Simulation summary

Crystal	Symmetry	System	Theory	Remark	Result
Pb$_2$ZrNbO$_6$	No. 160	copper atom occupying a lead lattice site (Cu$_{\mathrm{Pb}}$) (site 1 of 2), 1/8 substitution	HSE06	doubtful: the cell isn't fully relaxed	substitution energy -0.20 eV
CsCu4S3	P4/mmm	Ni substituting for Cu, 1 in 16	r2SCAN	-	density of states within about 0.4 eV of the Fermi level 0.483 states/eV per atom; spin polarisation near the Fermi level -2.58 %; net spin moment of the cell 1.751 μB; largest spin moment on one atom 1.076 μB
W$_2$Ag$_2$CuAl$_3$	No. 99	neutral copper antisite on the tungsten site (Cu$_{\mathrm{W}}$) (next to 4 Ag and 8 Al), simulation box of 32 atoms	HSE06	-	density of states within about 0.4 eV of the Fermi level 0.380 states/eV per atom
CsKSiH$_6$(110)	No. 216	film 8.6 angstroms in thickness	MS-B86bl	-	ionization potential 4.35 eV
WGe2	P6222	-	PBEsol	-	density of states within about 0.4 eV of the Fermi level 0.311 states/eV per atom; shear modulus (Hill average) 107.0 GPa; Young's modulus (Hill average) 270.7 GPa; elastic constant C11 321.3 GPa; elastic constant C12 90.04 GPa; elastic constant C13 136.8 GPa
Al3PAs2	C2	neutral P vacancy, 48-atom cell	r2SCAN	-	mean outward shift of the defect site's first shell of neighbours -0.209 Å; largest shift of a host atom 0.341 Å
Mo$_2$CrMn$_3$	No. 166	nickel atom occupying a chromium lattice site (Ni$_{\mathrm{Cr}}$), 1/4 substitution	BLYP	-	density of states within about 0.4 eV of the Fermi level 1.321 states/eV per atom
Zr3AuC	Cmcm	neutral H interstitial, 30-atom cell	SG4	-	density of states within about 0.4 eV of the Fermi level 0.640 states/eV per atom
BaMg2As2	I4/mmm	(100) surface, 12.9 Å film	HSE06	-	calculated smallest direct gap 0.999 eV
MgPd$_6$Ag$_5$(010)	No. 65	film 18.0 angstroms in thickness	HSE06	-	calculated band gap 0.00 eV
NbS$_2$	No. 187	2D sheet, layer number N = 1	r²SCAN+D3(BJ)	-	density of states within about 0.2 eV of the Fermi level 0.931 states/eV per atom
MgTaIr$_2$	No. 123	-	r²SCAN+rVV10	doubtful: it includes the strain energy of another functional's geometry	energy of formation -0.61 eV per atom